Simulation summary

Crystal, Space group, System, Functional, Result
MnTiO4, Cmmm, "neutral oxygen vacancy (V_O), oxygen-rich environment", r²SCAN, energy of formation 2.7 eV
Li4CaMg2Si2N6, P-1, (011) surface, r²SCAN, surface formation energy 1.1 J/m^2
LiAlGeTe4, I-4, -, r2SCAN+rVV10, ρ 4.72 g/cm^3; decomposition energy (negative if stable) 17 meV/atom; crystal binding energy relative to isolated atoms 3.25 eV/atom
Zn2OSe, I-42d, -, r²SCAN, heat of formation -1.1 eV/atom
PtOsP8F24, R3m, (10-14) slab, r2SCAN+rVV10, surface formation energy 0.1 J/m^2
monazite-type neodymium arsenate, -, -, r²SCAN, volume 13 Å³ per atom
NiS2O7, P21/c, -, r2SCAN+U, ρ 2.74 g/cm^3; decomposition energy (negative if stable) 12 meV/atom
BaTe3O9, P21/m, -, HSE, volume 16 Å³ per atom
Ac10N9H, P4/m, -, r2SCAN+rVV10, magnetic moment 0.0 μB/atom
SnGe5, P-1, (1-11) slab, r2SCAN+rVV10, surface formation energy 1.2 J/m^2
Ta3WNi2, Fmm2, -, r²SCAN, average vacancy-set energy 2.89 eV
Mo2SiTeSe3S2, P21/c, -, r²SCAN, ρ 4.58 g/cm^3; decomposition energy (negative if stable) 42 meV/atom; crystal binding energy relative to isolated atoms 4.16 eV/atom
olivine magnesium manganese silicate, -, element: Mn, PBEsol+U+V (U and V by linear response), largest atomic magnetic moment from PBEsol+U+V 4.23 μB
MnGe, P63/mmc, -, r²SCAN, heat of formation -0.1 eV/atom
NdMg2SbO6, R-3, -, r²SCAN, elastic shear modulus 77 GPa; elastic modulus (E) 194 GPa
Zr3PbC2Bi, P2/m, -, r²SCAN, volume 20 Å³ per atom